{"formula": "otherwise clean 2×1-reconstructed Si(001) under an in-plane strain of −1.5%", "case": "reaction SiH2* → SiH* + H* (decomposition of an adsorbed fragment; the group's H moves to a surface Si atom that is two bonds from its site) bridging the two atoms of one dimer (Si and Si), surface cell area 2.29 nm²", "xc": "r²SCAN+rVV10", "d(H–Si) at the TS (bond formed) [Å]": 1.66, "TS bond length of the Si–H bond that is cleaved [Å]": 2.05, "lower bound on the imaginary mode frequency at the first-order saddle point [cm⁻¹]": 811}